DFT results

We ran one-shot HSE06 on r2SCAN+rVV10 orbitals and geometries on a substrate-free (0001) slab of 6 cation planes cut from hexagonal La2O3 (space group P-3m1) (indexed on a 3.9 × 3.9 × 6.1 Å cell, 2×2 cell, bare, doped with 1 Si for La and 1 N for O per 53 Å² cell, dopants in the outermost cation layer) (remark: not checked against measurements; includes a lasting rearrangement of the host) and found that its solution energy (taking up α-cristobalite and NH3 and giving off hexagonal La2O3 and H2O) is 1.311 eV per Si.